DFT results

rev-vdW-DF2 predicts that the band of the umbrella of CH3 bonded to C (one mode per cell) at the reacting site before the step O-Hf(NEtMe)(OH)2* + H2O → O-Hf(OH)3* + HNEtMe (earlier: Hf(NEtMe)4 binds at O-H and loses NEtMe as HNEtMe, then H2O replaces the grafted group's NEtMe with OH, releasing HNEtMe (twice)) on α-cristobalite SiO2(101) with 4.9 single silanols per nm² (1.6 nm² cell) (remark: such values missed their lab check in r2SCAN+rVV10) has an ω_harm of 1350 cm⁻¹.